First-principles data

Crystal & Space group & System & Method & Remark & Result \\
\hline
zinc-blende HgSe & - & +2% isotropic strain within the (110) plane & PET-OMat-S (machine-learned potential) & - & energy relative to the unstrained cell 5.243 meV/atom; mean in-plane stress, positive in tension 1.346 GPa \\
indium aluminum antimonide (In4AlSb5) & I-4m2 & +1.5% shear deformation between [110] and [001] & DFT (PBEsol) & - & energy relative to the unstrained cell 0.632 meV/atom; shear stress 0.409 GPa \\
magnesium zinc telluride (MgZnTe2) & R3m & +1.5% isotropic strain within the (0001) plane & DFT (r2SCAN) & - & energy relative to the unstrained cell 3.462 meV/atom; mean in-plane stress, positive in tension 1.198 GPa \\
4H-Ge & P63/mmc & +2.4% biaxial strain in the (11-20) plane & GFN1-xTB (tight binding) & - & energy relative to the unstrained cell 10.89 meV/atom; mean in-plane stress, positive in tension 2.927 GPa \\
calcium nickel fluoride (CaNiF6) & R-3 & +1.5% [1-100] uniaxial strain & DFT (PBEsol) & - & energy relative to the unstrained cell 0.195 meV/atom; uniaxial stress, positive in tension 0.321 GPa \\
magnesium sulfide (MgS2) & Pa-3 & -1% isotropic strain within the (001) plane & DFT (PBEsol) & - & energy relative to the unstrained cell 1.705 meV/atom; mean in-plane stress, positive in tension -1.447 GPa \\
cubic perovskite SrSiO3 & - & -0.8% [110] uniaxial strain & DFT (PBEsol) & - & energy relative to the unstrained cell 0.880 meV/atom; uniaxial stress, positive in tension -3.272 GPa \\
Si3C & P-3m1 & uniaxial strain ∥ [11-20]: +3%, transverse dimensions constant & MEAM (force field) & - & energy relative to the unstrained cell 9.580 meV/atom; uniaxial stress, positive in tension 6.777 GPa \\
Ga5AlP4As2 & P3m1 & -1% [11-20] uniaxial strain & DFT (r2SCAN) & - & energy relative to the unstrained cell 0.867 meV/atom; uniaxial stress, positive in tension -1.308 GPa \\
yttrium silver selenide (YAgSe2) & C2/m & +0.5% isotropic strain within the (010) plane & SevenNet-l3i5 (machine-learned potential) & - & energy relative to the unstrained cell 0.291 meV/atom; mean in-plane stress, positive in tension 0.350 GPa \\
AlBAs2 & P-4m2 & -0.75% isotropic strain within the (001) plane & PBEsol+D3(BJ) & - & energy relative to the unstrained cell 1.148 meV/atom; mean in-plane stress, positive in tension -1.379 GPa \\
NiAs-type ScTe & P63/mmc & +2% biaxial strain in the (11-20) plane & MACE-MPA-0 (machine-learned potential) & - & energy relative to the unstrained cell 6.705 meV/atom; mean in-plane stress, positive in tension 2.018 GPa \\
strontium calcium lead telluride (Sr2CaPbTe4) & P2/m & +1.5% [001] uniaxial strain & DFT (PBEsol) & - & energy relative to the unstrained cell 1.084 meV/atom; uniaxial stress, positive in tension 0.680 GPa \\
B19 MoRh & - & uniaxial strain ∥ [010]: +2.4%, transverse dimensions constant & HISS & doubtful & energy relative to the unstrained cell 14.68 meV/atom \\
Mo2P3 & P-6m2 & +0.75% biaxial strain in the (0001) plane & PET-MAD-S 1.6 (machine-learned potential) & - & energy relative to the unstrained cell 1.564 meV/atom; mean in-plane stress, positive in tension 2.163 GPa \\
In3Ga2P4Sb & R3m & +0.8% isotropic strain within the (0001) plane & DFT (PBEsol) & - & energy relative to the unstrained cell 1.283 meV/atom; mean in-plane stress, positive in tension 1.018 GPa \\
BaTeSe2 & P4mm & -2% isotropic strain within the (001) plane & WC & - & energy relative to the unstrained cell 11.64 meV/atom; mean in-plane stress, positive in tension -3.142 GPa \\
BeAl2Te3Se & P1 & +1.5% uniaxial strain along [100] & DFT-LDA & - & energy relative to the unstrained cell 0.782 meV/atom; uniaxial stress, positive in tension 0.675 GPa \\
NaBC & P63/mmc & +1.5% isotropic strain within the (0001) plane & r2SCAN+D3(BJ)-ATM & - & energy relative to the unstrained cell 7.441 meV/atom; mean in-plane stress, positive in tension 8.223 GPa \\
Al2CO & R-3m & +1.5% biaxial strain in the (10-10) plane & DFT (PBEsol) & - & energy relative to the unstrained cell 5.619 meV/atom; mean in-plane stress, positive in tension 6.040 GPa \\
Zn2HgAsI3 & Pm & +2.4% isotropic strain within the (010) plane & DFT (PBEsol) & - & energy relative to the unstrained cell 3.945 meV/atom; mean in-plane stress, positive in tension 0.755 GPa \\
double perovskite Sr2AlTaO6 & - & +1% isotropic strain within the (110) plane & DFT (r2SCAN) & - & energy relative to the unstrained cell 2.852 meV/atom; mean in-plane stress, positive in tension 3.804 GPa \\
YAgSeS & P3m1 & +0.5% isotropic strain within the (0001) plane & DFT (r2SCAN) & - & energy relative to the unstrained cell 0.391 meV/atom; mean in-plane stress, positive in tension 0.506 GPa \\
body-centered cubic Ta & - & +1.2% [111] uniaxial strain & PET-OMat-S (machine-learned potential) & - & energy relative to the unstrained cell 0.893 meV/atom; uniaxial stress, positive in tension 1.337 GPa \\
intermetallic LaScPt2Zn & I-4m2 & +3% isotropic strain within the (001) plane & PET-OMAD-S (machine-learned potential) & - & energy relative to the unstrained cell 12.89 meV/atom; mean in-plane stress, positive in tension 3.240 GPa \\
potassium indium oxide (KInO2) & P63/mmc & +2% isotropic strain within the (11-20) plane & r2SCAN+D4 & - & energy relative to the unstrained cell 6.798 meV/atom; mean in-plane stress, positive in tension 3.691 GPa \\
rhombohedral Sb2Te3 & - & +0.8% [1-100] uniaxial strain & r2SCAN+rVV10 & - & energy relative to the unstrained cell 0.346 meV/atom; uniaxial stress, positive in tension 0.447 GPa \\
L12 Pd3Ag & - & -2.25% isotropic strain within the (001) plane & EAM (force field) & - & energy relative to the unstrained cell 6.889 meV/atom; mean in-plane stress, positive in tension -3.432 GPa \\
magnesium cadmium telluride (MgCdTe2) & P-4m2 & +1.5% isotropic strain within the (001) plane & DFT-LDA & - & energy relative to the unstrained cell 1.796 meV/atom; mean in-plane stress, positive in tension 0.583 GPa \\
CdZn3Se3Te & Pmm2 & +1.2% [010] uniaxial strain & r2SCAN-L & - & energy relative to the unstrained cell 0.729 meV/atom; uniaxial stress, positive in tension 0.711 GPa \\
Pb2Fe2OS2F2 & I4/mmm & -1% isotropic strain within the (001) plane & PET-OMat-S (machine-learned potential) & - & energy relative to the unstrained cell 1.885 meV/atom; mean in-plane stress, positive in tension -1.771 GPa \\
γ-TeO2 & P212121 & -1.2% uniaxial strain along [100] & DFT (PBEsol) & - & energy relative to the unstrained cell 0.336 meV/atom; uniaxial stress, positive in tension -0.595 GPa \\